Calculations on the gas-phase reaction InCl2 → InCl + Cl with PBE0-D3(BJ) yield a d_reactant(In-Cl), leaving ligand of 2.352 Å, an overall Wiberg-Mayer bond order between the leaving ligand and the rest of the complex of 0.95, an inverse compliance constant of the breaking bond of 178 N/m, a q_Bader(LG), reactant (LG = leaving group) of -0.56 e and a De (frozen fragment geometries) of 196 kJ mol⁻¹.
With PBE0-D3(BJ), we obtain for the gas-phase reaction InCl2(NH2) → InCl(NH2) + Cl a d_reactant(In-Cl), leaving ligand of 2.310 Å, an overall Wiberg-Mayer bond order between the leaving ligand and the rest of the complex of 0.90, an inverse compliance constant of the breaking bond of 216 N/m, a q_Bader(LG), reactant (LG = leaving group) of -0.58 e and a De (frozen fragment geometries) of 382 kJ mol⁻¹.
Calculations on the gas-phase reaction InCl2(acac) → InCl(acac) + Cl (acac: acetylacetonato) with PBE0-D3(BJ) yield a d_reactant(In-Cl), leaving ligand of 2.312 Å, an overall Wiberg-Mayer bond order between the leaving ligand and the rest of the complex of 0.88, an inverse compliance constant of the breaking bond of 215 N/m, a q_Bader(LG), reactant (LG = leaving group) of -0.59 e and a De (frozen fragment geometries) of 394 kJ mol⁻¹.
With PBE0-D3(BJ), we obtain for the gas-phase reaction InCl2Br → InClBr + Cl a d_reactant(In-Cl), leaving ligand of 2.298 Å, an overall Wiberg-Mayer bond order between the leaving ligand and the rest of the complex of 0.92, an inverse compliance constant of the breaking bond of 228 N/m, a q_Bader(LG), reactant (LG = leaving group) of -0.55 e and a De (frozen fragment geometries) of 359 kJ mol⁻¹.